{"compound": "structural model 2 of SiO₂ on (001)-oriented Si", "system": "Si atom (bonded to 3 O at 1.61 to 1.65 Å and 1 Si at 2.49 Å; 1.2 Å from the defect's centre; 5.6 Å into the amorphous SiO2 from the interface) at an O vacancy (charge 0; 5.2 Å into the amorphous SiO2 from the interface) in a stack", "method": "PBEsol ΔSCF on HSE06 geometries", "remark": "atoms' shifts narrowly missed their lab check; one small model of the interface; the frozen core made Si's shifts 12% too large in test molecules", "core-level Si 2p binding-energy shift (relative to the same atom without the defect) [eV]": -0.57, "initial-state part of the Si 2p shift (relative to the same atom without the defect) [eV]": -0.07, "final-state (screening) part of the Si 2p shift (relative to the same atom without the defect) [eV]": -0.50}